We ran r²SCAN on Au4Cu2La (space group R-3m) and found that its density is 12.94 g/cm³, its energy above competing phases is 145 meV/atom, its cohesive energy is 3.97 eV/atom and its states at Fermi level is 0.48 per eV per atom.

When MoO5Si (space group I4mm) is calculated with r2SCAN+rVV10, the net magnetic moment is 0.00 μB/atom.

We ran r2SCAN+rVV10 on Ir2O6Sn (space group P4_2/mnm) and found that its net magnetic moment is 0.00 μB/atom.

We ran r²SCAN on C5Co2NiTi5 (space group P4/mmm) and found that its volume is 10.6 Å³/atom.